Calculated properties

Calculations on Sr2IrPt3As4 (space group No. 115) with r2SCAN meta-GGA yield a plasma energy of 3.78 eV, an rms band velocity at the Fermi level of 4.06 ×10⁵ m/s, a product of electrical resistivity ρ and carrier mean free path λ of 16.1 ×10⁻¹⁶ Ω m², a minimum unscreened plasma frequency of 2.43 eV, a maximum plasma energy ħω_p of 4.30 eV and a product of resistivity and electron mean free path along the most favourable axis of 12.2 ×10⁻¹⁶ Ω m². With r2SCAN meta-GGA, we obtain for WMnCo (space group Imma) a plasma energy of 3.44 eV, an rms band velocity at the Fermi level of 3.14 ×10⁵ m/s, a product of electrical resistivity ρ and carrier mean free path λ of 14.0 ×10⁻¹⁶ Ω m², a minimum unscreened plasma frequency of 3.36 eV, a maximum plasma energy ħω_p of 3.49 eV and a product of resistivity and electron mean free path along the most favourable axis of 13.7 ×10⁻¹⁶ Ω m². With r2SCAN meta-GGA, we obtain for La3NiGa3 (space group No. 12) a plasma energy of 2.16 eV, an rms band velocity at the Fermi level of 2.39 ×10⁵ m/s, a product of electrical resistivity ρ and carrier mean free path λ of 27.5 ×10⁻¹⁶ Ω m², a minimum unscreened plasma frequency of 1.93 eV, a maximum plasma energy ħω_p of 2.27 eV and a product of resistivity and electron mean free path along the most favourable axis of 24.6 ×10⁻¹⁶ Ω m². With r2SCAN meta-GGA, we obtain for Pd3Pb2As (space group No. 36) a plasma energy of 3.51 eV, an rms band velocity at the Fermi level of 5.67 ×10⁵ m/s, a product of electrical resistivity ρ and carrier mean free path λ of 24.4 ×10⁻¹⁶ Ω m², a minimum unscreened plasma frequency of 3.29 eV, a maximum plasma energy ħω_p of 3.66 eV and a product of resistivity and electron mean free path along the most favourable axis of 23.1 ×10⁻¹⁶ Ω m².